Task: estimate the transition-state theory on HSE06-D3(BJ)//r2SCAN+rVV10 result for the reaction GeCl2(g) + H* → GeHCl2* (insertion in a surface bond) at a surface Ge atom next to Si on H-covered Si(001)-2×1 (2.36 nm² cell) (remark: not checked against measurements).
Answer: base-10 logarithm of the forward reaction rate (s⁻¹ per vacant site) for the gaseous reactant at 1 Torr and 400 °C -2.6, base-10 logarithm of the forward reaction rate (s⁻¹ per vacant site) for the gaseous reactant at 1 Torr and 600 °C -1.7, base-10 logarithm of the forward reaction rate (s⁻¹ per vacant site) for the gaseous reactant at 1 Torr and 800 °C -1.1, base-10 logarithm of the forward reaction rate (s⁻¹ per vacant site) for the gaseous reactant at 1 Torr and 1000 °C -0.6, log10(k/s⁻¹) from the adsorbed state at 400 °C 3.4 and log10(k/s⁻¹) from the adsorbed state at 600 °C 5.4

Q: What does transition-state theory on RPBE//r2SCAN+rVV10 give for the reaction O-SiMe3* + HfCl4 → O-HfCl3* + SiMe3Cl (inhibitor's displacement; following O-H* + SiMe3(NMe2) → O-SiMe3* + HNMe2; the grafted Si is bonded to one O of the surface) on hydroxylated α-cristobalite SiO2(101) with 4.9 single silanols per nm² (cell cross-section 1.63 nm² parallel to the surface) (remark: not checked against measurements)?
A: The log₁₀ of the rate of crossing the barrier from the gas, per free site, in s⁻¹, at p = 1 Torr and T = 100 °C is -39.3, the log₁₀ of the rate of crossing the barrier from the gas, per free site, in s⁻¹, at p = 1 Torr and T = 200 °C is -31.2, the log₁₀ of the rate of crossing the barrier from the gas, per free site, in s⁻¹, at p = 1 Torr and T = 300 °C is -25.9 and the log₁₀ of the rate of crossing the barrier from the gas, per free site, in s⁻¹, at p = 1 Torr and T = 400 °C is -22.1.

Task: estimate the transition-state theory on rev-vdW-DF2//r2SCAN+rVV10 result for the reaction SiHCl3(g) → SiHCl2* + Cl* (dissociative adsorption; the two halves go to the two atoms of one dimer) at whichever two nearby dimer atoms give the lowest path (bare Si and bare Si) on biaxially strained (−1.5%) clean Si(001)-(2×1) (cell cross-section 2.29 nm² parallel to the surface) (remark: r2SCAN+rVV10 missed its lab check on barriers).
Answer: log₁₀ of the rate of crossing the barrier from the gas, per free site, in s⁻¹, at p = 1 Torr and T = 400 °C 2.1, log₁₀ of the rate of crossing the barrier from the gas, per free site, in s⁻¹, at p = 1 Torr and T = 600 °C 1.9, log₁₀ of the rate of crossing the barrier from the gas, per free site, in s⁻¹, at p = 1 Torr and T = 800 °C 1.9, log₁₀ of the rate of crossing the barrier from the gas, per free site, in s⁻¹, at p = 1 Torr and T = 1000 °C 1.8, log10(k/s⁻¹) from the adsorbed state at 400 °C 10.5 and log10(k/s⁻¹) from the adsorbed state at 600 °C 10.8